r²SCAN+rVV10 gives a single C adatom on Ru(0001) (remark: the program warned about an electronic state) an energy of the hcp hollow relative to the fcc hollow of -0.607 eV.